We ran r²SCAN on tetragonal Rh3 Ta1 Ti2(110) surface in #123 (film 8.2 angstroms in thickness) and found that its γ_surf is 2.2 J m-2.